First-principles data

formula  case  functional  remark  H-Si distance at the transition state (a bond that the reaction forms) [Å]  O-H distance at the transition state (a bond that the reaction breaks) [Å]  Si-Si distance at the transition state (a bond that the reaction breaks) [Å]  O-Ti distance at the transition state (a bond that the reaction breaks, shorter of two) [Å]  O-Ti distance at the transition state (a bond that the reaction breaks, longer of two) [Å]  lower bound on the transition state's imaginary frequency [cm-1]
bare C54-TiSi2(001) slab  reaction C5H13O2Si* + H2O → C5H14O2Si + OH* at a full inhibitor layer of trimethoxy(propyl)silane (bound by Si(nPr)(OMe)3 → SiC5H13O2* + CH3O*; 1.3 per nm²), 1.57 nm² cell  r2SCAN+rVV10  the slab has a lower form  1.80  1.24  2.76  2.23  2.25  1091